1. wurtzite GaN in P63mc, Al on Ga's site next to Zn on Ga's site, charge 0, spin 1/2, about C1 symmetry, nucleus: Ga with 4 N at 1.93 to 1.96 Å, 1.95 Å from the atom with the most spin, the highest in isotropic coupling's size of 3 such: DD-PBE0 on HSE06 geometries ⁶⁹Ga quadrupole coupling constant 12.5 MHz, integrated spin magnetization in the atom's Voronoi volume -0.005 electrons
2. monoclinic Ga2O3, Tc incorporated on the Ga sublattice, charge +1, spin 3/2, on the Ga site with 6 O at a mean 2.00 Å, about Cs symmetry, nucleus: Ga with 4 O at 1.82 to 1.86 Å, 3.38 Å from the atom with the most spin, mean of 2 alike, the lower in isotropic coupling's size of 2 such: DD-PBE0 on HSE06 geometries ⁶⁹Ga quadrupole coupling constant -20.6 MHz, integrated spin magnetization in the atom's Voronoi volume 0.004 electrons